rhombohedral Ba4NiO6 (R-3c) | r²SCAN0 | calculated widest gap near the Fermi level 3.526 eV | calculated gap between filled and empty levels 3.526 eV